Simulation summary

periclase (MgO), O vacancy, charge +1, spin 1/2, about Oh symmetry, nucleus: Mg with 6 O at 2.09 to 2.14 Å, 2.91 Å from the atom with the most spin, mean of 24 alike by DD-PBE0 on HSE06 geometries (remark: the isotropic part lacks core polarization) -> ²⁵Mg isotropic hyperfine coupling constant -0.36 MHz, dipolar hyperfine constant b(²⁵Mg) with A∥ = a + 2b -0.05 MHz